formula	symmetry	system	functional	unit-cell edge length a [angstrom]	lattice parameter b [angstrom]	c [angstrom]	mean distance between the dopant and its 6 nearest neighbours [angstrom]	relative change in volume per atom [%]
Sc4PSe2S	P2/m	Cl substituting for S, 1 in 4	r2SCAN	6.568	3.781	6.631	2.779	0.616
Na3FeF6	P21/c	Zn substituting for Fe, 1 in 4	r2SCAN	5.438	5.721	9.615	2.000	0.006